First-principles data

substrate-free ZrO₂ film with a thickness of 6 cation layers, cut parallel to the (010) plane of the polar Pca21 crystal, bare 1×2 slab, polar axis along c; PBEsol on r²SCAN+rVV10 geometries (remark: not checked against measurements; it may have no barrier to the lower form; only metastable); surface energy (mean of both faces) 1.7 J/m2; energy relative to the bulk monoclinic (P21/c) phase 525.2 meV per cation; magnitude of the difference between its faces' vacuum levels 0.66 eV